At the r2SCAN+rVV10 level, the band of the bend of OH bonded to Si (2 modes per cell) at the reacting site after the step Hf-O-H* + GaMe3 → Hf-O-GaMe2* + CH4 (earlier: HfCl4 binds at O-H and loses Cl as HCl, then H2O replaces the grafted group's Cl with OH, releasing HCl (three times)) on α-cristobalite SiO2(101) slab bearing 4.9 single silanols (≡Si-OH) per square nanometer of surface (A_cell = 1.6 nm²) (remark: the product may have lower forms) shows a relative contribution of the named vibration to the band of 56 %.
According to r2SCAN+rVV10, the band of the twist of NH2 bonded to Hf and Si (mixed with the wag of NH2 bonded to Hf and Si; the higher in wavenumber of 2 such; one mode per cell) at the reacting site after the step N-HfCl(NH2)2* + NH3 → N-Hf(NH2)3* + HCl (earlier: HfCl4 binds at N-H and loses Cl as HCl, then NH3 replaces the grafted group's Cl with NH2, releasing HCl (twice)) on β-Si3N4(0001) with 6.0 NH2 and 6.0 NH per nm² (1.5 nm² cell) (remark: the product may have lower forms) has a relative contribution of the named vibration to the band of 48 %.
At the r2SCAN+rVV10 level, the band of the bend of OH bonded to two Al (mixed with the wag of CH2 bonded to C and Ru; the 2nd highest in wavenumber of 3 such; one mode per cell) at the reacting site after the step Ru(dmbd)(CO)3 → Ru(dmbd)(CO)2* + CO (dmbd = 2,3-dimethylbutadiene) on hydroxylated α-Al2O3(0001) surface with 15.3 bridging OH groups per nm² (A_cell = 1.4 nm²) (remark: the product may have lower forms) shows a relative contribution of the named vibration to the band of 53 %.
At the r2SCAN+rVV10 level, the band of the wag of AsH2 bonded to Ge (mixed with the bend of GeH bonded to Ge and two Si; rock of AsH2 bonded to Ge; one mode per cell) at the reacting site after the step AsH3(g) → AsH2* + H* (at two bonded surface atoms (bare Ge and bare Ge)) on otherwise H-covered Si(110) (1.3 nm² cell) (remark: the product may have lower forms) shows a relative contribution of the named vibration to the band of 44 %.
According to r2SCAN+rVV10, the band of the Ti-Cl stretch of Cl bonded to Ti (mixed with the Ti-Cl stretch of Cl bonded to Ga and Ti; Zn-O stretch of OH bonded to two Zn; the lower in wavenumber of 2 such; one mode per cell) at the reacting site after the step O-H* + TiCl4 → O-TiCl3* + HCl on amorphous InGaZnO4 with 6.9 OH per nm² (1.2 nm² cell) (remark: one small patch, and a learned potential made the glass; the product may have lower forms; less sure, as it couples to atoms that were held) has a relative contribution of the named vibration to the band of 42 %.
At the r2SCAN+rVV10 level, the band of the twist of CH2 bonded to two Mo and O (one mode per cell) at the reacting site after the step OMe* → H2C=O* + H* (earlier: OMe is adsorbed alone) on clean Mo(110) (A_cell = 1.1 nm²) (remark: the product may have lower forms) shows a relative contribution of the named vibration to the band of 70 %.
At the r2SCAN+rVV10 level, the band of the Hf-O stretch of OH bonded to two Hf (mixed with the bend of OH bonded to two Hf; the higher in wavenumber of 2 such; one mode per cell) at the reacting site after the step O-H* + HfBr4 → O-HfBr3* + HBr on hydroxylated monoclinic HfO2(-111), with 2.3 terminal OH and 2.3 bridging OH per nm² (1.3 nm² cell) (remark: the product may have lower forms; less sure, as it couples to atoms that were held) shows a relative contribution of the named vibration to the band of 44 %.